Within LAK, BaB2SnO6 (space group R-3) is found to have a volume per atom of 13 Å³ per atom.